First-principles data

Task: estimate the transition-state theory on r2SCAN+rVV10 result for methoxo(methyl)bis(methylcyclopentadienyl)hafnium adsorbed on SiO2(101) (α-cristobalite, 4.9 surface Cl/nm²) (in-plane cell area 1.63 nm², pressure of the gas 10 Pa) (remark: not checked against measurements).
Answer: log10 of the equilibrium fractional coverage by the intact molecule, ignoring reactions (250 °C) -9.1

Q: What does transition-state theory on optB88-vdW//r2SCAN+rVV10 give for HfI4 adsorbed on a full inhibitor layer of bis(dimethylamino)dimethylsilane (bound by SiMe2(NMe2)2 + H* → SiC4H12N* + C2H7N; 1.7 per nm²), less one molecule per cell, on amorphous HfO2 with 6.7 OH/nm² (in-plane cell area 1.19 nm², pressure of the gas 10 Pa) (remark: not checked against measurements; one patch of a glass that a learned potential made; with estimated vibrations)?
A: The log10 of the equilibrium fractional coverage by the intact molecule, ignoring reactions (250 °C) is -1.5.

Q: What does transition-state theory on rev-vdW-DF2//r2SCAN+rVV10 give for Mo(CO)6 adsorbed on a full inhibitor layer of 2,2,6,6-tetramethyl-3,5-heptanedione (enol) (bound by Hthd → C11H19O2* + ½ H2; 1.7 per nm²), less one molecule per cell, on bare (100) face of TiN (in-plane cell area 1.78 nm², pressure of the gas 10 Pa) (remark: not checked against measurements; its electronic state is in doubt; with estimated vibrations)?
A: The log10 of the equilibrium fractional coverage by the intact molecule, ignoring reactions (250 °C) is -4.4.

Q: What does transition-state theory on rev-vdW-DF2//r2SCAN+rVV10 give for H2O adsorbed on a full inhibitor layer of C6H6 (bound by C6H6 → C6H5* + ½ H2; 2.7 per nm²) on bare W(110) (1.48 nm² cell, gas at 10 Pa) (remark: r2SCAN+rVV10 missed its lab check on layers' densities and losses; includes a rearrangement of the surface)?
A: The log10 of the equilibrium fractional coverage by the intact molecule, ignoring reactions (250 °C) is -10.1.

Task: estimate the transition-state theory on optB88-vdW//r2SCAN+rVV10 result for bis(ethylcyclopentadienyl)ruthenium adsorbed on a full inhibitor layer of chlorotrimethylsilane (bound by SiMe3Cl → SiC3H8Cl* + ½ H2; 2.5 per nm²), less one molecule per cell, on clean (0001) surface of ruthenium (in-plane cell area 1.57 nm², pressure of the gas 10 Pa) (remark: not checked against measurements; a better pose may have been missed; the inhibitors move aside, over an unknown barrier; with estimated vibrations).
Answer: log10 of the equilibrium fractional coverage by the intact molecule, ignoring reactions (250 °C) -5.6